DFT results

Task: estimate the DFT (r2SCAN) result for the (101) surface plane of tetragonal Sc₂Co in I4/mcm (10.5 Å film).
Answer: work function 3.47 eV

Q: What does WC give for Sb substituting for Sn (next to 3 Ge and 1 Si) in Sn2SiGe3 in P3m1 (1 in 8) (remark: doubtful: it includes the strain energy of another functional's geometry)?
A: The substitution energy is 0.52 eV.

Task: estimate the revPBE result for a neutral Ag vacancy (V_Ag) in cubic Li₂AgSn in F-43m (32-atom cell, from the pure elements).
Answer: defect formation energy 1.07 eV

Task: estimate the DFT-PBEsol result for trigonal Zn₃Si₂GeP₆ in P31m (remark: doubtful: the average over energy may be far from the value at the Fermi level itself, and can even change the other way).
Answer: density of states within about 0.4 eV of the Fermi level 0.208 states/eV per atom

Q: What does MACE-MPA-0 (machine-learned potential) give for the (11-20) surface plane of rhombohedral SrCdF₄ in R-3m (7.9 Å film)?
A: The surface energy is 0.53 J/m2.

Q: What does DFT-PBEsol give for Hf substituting for Ti in C54 TiGe2 in Fddd (8.33% Hf)?
A: The density of states within about 0.4 eV of the Fermi level is 0.385 states/eV per atom.

Q: What does DFT-PBEsol give for monoclinic Ru₇Au in C2/m (close pair)?
A: The density of states within about 0.4 eV of the Fermi level is 0.959 states/eV per atom and the interaction energy of the pair (negative for attraction) is -0.263 eV.

Q: What does DFT (r2SCAN) give for a neutral Mg-on-V antisite in MgV2O6 in C2/m (27-atom cell, from the pure elements)?
A: The defect formation energy is 4.99 eV.

Q: What does DFT-PBEsol give for HfZrSiGeO8 in Pm (remark: doubtful: it includes the strain energy of another functional's geometry)?
A: The energy of formation is -2.81 eV/atom.

Q: What does DFT (r2SCAN) give for KMgSb in P63mc (remark: doubtful: it includes the strain energy of another functional's geometry)?
A: The energy of formation is -0.54 eV/atom.

Q: What does DFT-PBE give for a neutral P vacancy (V_P) (site 2 of 3) in a sheet of AsP (36-atom cell, P-rich) (remark: doubtful: it includes the strain energy of another functional's geometry)?
A: The defect formation energy is 0.88 eV.

Q: What does WC give for the (001) surface plane of CrB-type TaB (6.3 Å film) (remark: doubtful: it includes the strain energy of another functional's geometry)?
A: The surface energy is 3.78 J/m2.

Task: estimate the DFT-PBEsol result for the (10-10) surface plane of rhombohedral Mg₅Ge in R32 (7.8 Å film) (remark: doubtful: it includes the strain energy of another functional's geometry).
Answer: surface energy 0.66 J/m2

Q: What does revPBE give for tetragonal CaYAsS in P4/mmm?
A: The density of states within about 0.2 eV of the Fermi level is 0.034 states/eV per atom.

Task: estimate the DFT (r2SCAN) result for Co2AlSi2 in P-3m1.
Answer: density of states within about 0.2 eV of the Fermi level 0.294 states/eV per atom

Task: estimate the DFT-PBE result for the (0001) surface plane of trigonal Al₂Cu in P-3m1 (6.2 Å film).
Answer: surface energy 1.11 J/m2